Computed values

1. indium gallium oxide (amorphous, 1 In per 1 Ga), O atom (bonded to 3 Ga; 2.65 Å from the defect) at interstitial H (charge -1; as a hydroxyl; nearest metals Ga at 2.4 Å, In at 2.7 Å, In at 2.8 Å, Ga at 3.0 Å and Ga at 3.1 Å): HSE06 on r²SCAN geometries (remark: such values missed their lab check; a learned potential made the glass; it may ionize in a larger cell; metals trap two of the electrons, and in HSE06 such forms are almost never as stable as charge +1) C_Q(¹⁷O) 5.06 MHz
2. gallium zinc oxide (amorphous, 1 Ga per 5 Zn), O atom (bonded to 4 Zn; 2.71 Å from the defect) at interstitial H (charge -1; as H on metal; nearest metals Zn at 1.6 Å, Zn at 1.6 Å, Zn at 2.8 Å, Zn at 2.9 Å and Zn at 3.2 Å): HSE06 on r²SCAN geometries (remark: such values missed their lab check; a learned potential made the glass; usually not the lowest form at this charge; includes a lasting rearrangement of the glass; the sign means little, as η is near 1) C_Q(¹⁷O) 1.60 MHz
3. amorphous Ga-Zn oxide (Ga:Zn = 5:1), O atom (bonded to 2 Ga and 1 Zn at 1.84 to 1.99 Å), defect-free, quenched sample 7: LAK on r²SCAN geometries (remark: such values missed their lab check; a learned potential made the glass) C_Q(¹⁷O) 4.59 MHz
4. amorphous In-Ga-Zn oxide (In:Ga:Zn = 2:3:1), O atom (bonded to 2 In and 1 Ga; 3.28 Å from the defect) at an O vacancy (charge +2; the missing O was bonded to 2 In and 2 Ga; nearest metals Ga at 2.4 Å, In at 2.5 Å, Ga at 2.6 Å, In at 2.9 Å and In at 3.6 Å): r2SCAN meta-GGA (remark: such values missed their lab check; a learned potential made the glass) C_Q(¹⁷O) 5.36 MHz, asymmetry parameter of the nuclear quadrupole interaction 0.21
5. indium gallium oxide (amorphous, 1 In per 5 Ga), O atom (bonded to 1 In and 2 Ga; 3.82 Å from the defect) at interstitial H (charge -1; as H on metal; nearest metals Ga at 1.5 Å, Ga at 2.3 Å, Ga at 2.9 Å, Ga at 3.3 Å and In at 3.4 Å): r2SCAN meta-GGA (remark: such values missed their lab check; a learned potential made the glass; usually not the lowest form at this charge) C_Q(¹⁷O) 6.01 MHz, asymmetry parameter of the nuclear quadrupole interaction 0.27
6. amorphous In-Ga-Zn oxide (In:Ga:Zn = 1:4:1), O atom (bonded to 2 In and 1 Ga; 3.14 Å from the defect) at interstitial H (charge -1; as a hydroxyl; nearest metals Ga at 2.4 Å, Zn at 2.4 Å, Ga at 2.5 Å, Ga at 2.5 Å and In at 2.8 Å): LAK on r²SCAN geometries (remark: such values missed their lab check; a learned potential made the glass; metals trap two of the electrons, and in HSE06 such forms are almost never as stable as charge +1) C_Q(¹⁷O) 4.70 MHz
7. amorphous In-Zn oxide (In:Zn = 1:2), O atom (bonded to 2 In and 2 Zn at 1.95 to 2.48 Å), defect-free, quenched sample 6: LAK on r²SCAN geometries (remark: such values missed their lab check; a learned potential made the glass) C_Q(¹⁷O) 1.99 MHz
8. amorphous Ga-Zn oxide (Ga:Zn = 1:1), O atom (bonded to 2 Ga and 1 Zn at 1.88 to 1.92 Å), defect-free, quenched sample 6: r²SCAN with semicore states (remark: such values missed their lab check; a learned potential made the glass) C_Q(¹⁷O) 3.67 MHz
9. Ga₂O₃ with an amorphous structure, O atom (bonded to 3 Ga; 2.28 Å from the defect) at interstitial H (charge -1; as H on metal; nearest metals Ga at 1.6 Å, Ga at 1.8 Å, Ga at 2.8 Å, Ga at 2.8 Å and Ga at 3.0 Å): r2SCAN meta-GGA (remark: such values missed their lab check; a learned potential made the glass; usually not the lowest form at this charge; includes a lasting rearrangement of the glass) C_Q(¹⁷O) 4.01 MHz, asymmetry parameter of the nuclear quadrupole interaction 0.27
10. a-InGaZnO (In:Ga:Zn = 3:1:1), O atom (bonded to 2 In, 1 Ga and 1 Zn; 2.53 Å from the defect) at an O vacancy holding one H (charge -1; as H on metal; the missing O was bonded to 2 In and 2 Zn; nearest metals Zn at 1.7 Å, In at 1.9 Å, Zn at 2.2 Å, In at 2.4 Å and Zn at 3.3 Å): HSE06 on r²SCAN geometries (remark: such values missed their lab check; a learned potential made the glass; it may ionize in a larger cell; metals trap two of the electrons, and in HSE06 such forms are almost never as stable as charge +1) C_Q(¹⁷O) -1.29 MHz
11. a-InGaZnO (In:Ga:Zn = 3:1:2), O atom (bonded to 3 In and 1 Ga; 1.85 Å from the defect) at interstitial H (charge -1; as a hydroxyl; nearest metals Ga at 2.4 Å, Ga at 2.5 Å, In at 2.6 Å, In at 2.7 Å and Zn at 3.2 Å): LAK on r²SCAN geometries (remark: such values missed their lab check; a learned potential made the glass; it may ionize in a larger cell; metals trap two of the electrons, and in HSE06 such forms are almost never as stable as charge +1) C_Q(¹⁷O) 2.26 MHz
12. indium gallium oxide (amorphous, 2 In per 1 Ga), O atom (bonded to 3 In at 2.03 to 2.11 Å), defect-free quenched configuration #4: r²SCAN with semicore states (remark: such values missed their lab check; a learned potential made the glass) C_Q(¹⁷O) 4.47 MHz
13. amorphous In-Ga oxide (In:Ga = 1:2), O atom (bonded to 3 Ga; 3.34 Å from the defect) at an O vacancy holding one H (charge +1; as H on metal; the missing O was bonded to 1 In and 3 Ga; nearest metals Ga at 1.9 Å, Ga at 1.9 Å, Ga at 2.2 Å, In at 2.3 Å and Ga at 3.4 Å): HSE06 on r²SCAN geometries (remark: such values missed their lab check; a learned potential made the glass) C_Q(¹⁷O) 4.72 MHz
14. amorphous In-Zn oxide (In:Zn = 2:1), O atom (bonded to 3 In and 1 Zn; 3.62 Å from the defect) at an O vacancy (charge 0; the missing O was bonded to 3 In; nearest metals In at 1.9 Å, In at 2.0 Å, In at 2.5 Å, Zn at 3.0 Å and Zn at 3.1 Å): HSE06 on r²SCAN geometries (remark: such values missed their lab check; a learned potential made the glass) C_Q(¹⁷O) 3.99 MHz
15. a-InGaZnO (In:Ga:Zn = 1:3:6), O atom (bonded to 1 In, 2 Ga and 1 Zn; 2.73 Å from the defect) at an O vacancy (charge +2; the missing O was bonded to 1 Ga and 2 Zn; nearest metals Zn at 2.3 Å, Zn at 2.4 Å, Ga at 2.5 Å, Zn at 2.9 Å and Ga at 3.0 Å): LAK on r²SCAN geometries (remark: such values missed their lab check; a learned potential made the glass) C_Q(¹⁷O) 1.70 MHz
16. gallium zinc oxide (amorphous, 1 Ga per 2 Zn), O atom (bonded to 2 Ga and 1 Zn; 2.37 Å from the defect) at an O vacancy (charge +2; the missing O was bonded to 4 Zn; nearest metals Zn at 2.2 Å, Zn at 2.6 Å, Zn at 2.8 Å, Ga at 3.1 Å and Zn at 3.3 Å): r2SCAN meta-GGA (remark: such values missed their lab check; a learned potential made the glass; includes a lasting rearrangement of the glass) C_Q(¹⁷O) 4.46 MHz, asymmetry parameter of the nuclear quadrupole interaction 0.48